Ti₂CO₂ (100) surface (I4̄m2), thickness t = 9.8 Å | LDA | E_vac − E_CBM: 4.50 eV
Si₈CGe₇ (Amm2), antimony replacing germanium (Sb_Ge) (site 2 of 4), 7.14% Sb doping | r²SCAN | density of states N(E) averaged over approximately EF ± 0.4 eV: 0.067 states/eV per atom
HfTaNbC₃ (110) surface (I4mm), thickness t = 4.5 Å | r²SCAN | electron work function: 3.14 eV
GeBiSbTe₄ (R3m), ultrathin sheet, 1L | rev-vdW-DF2 (remark: doubtful) | ionization energy: 4.72 eV